First-principles data

crystal; space group; functional; V/N [Å3/atom]
Pd9AuSb2; P4/mmm; r²SCAN; 16.0
intermetallic La2In5Bi5; C2/m; r2SCAN+rVV10; 30.4